Formula & Symmetry & Case & Theory & Remark & Result & experimental value \\
\hline
trigonal EuMg2Sb2 & P-3m1 & - & HSE06+D3 & - & calculated Eg^dir 1.66 eV & - \\
cubic Tm2CdS4 & Fd-3m & r2SCAN-optimized structure & G₀W₀@r2SCAN & 4f levels left out & calculated Eg^dir 2.80 eV & optical gap 2.4 eV (spinel, approximate, optical absorption) \\
Fe3Si & Fm-3m & - & HSEsol & - & formation energy per atom -0.15 eV/atom & formation enthalpy -94.13 kJ/mol, or -0.2439 eV/atom \\
trigonal Bi4GeTe7 & P-3m1 & - & HSE06+D3 & - & formation energy per atom -0.23 eV/atom & formation enthalpy -0.165 eV/atom \\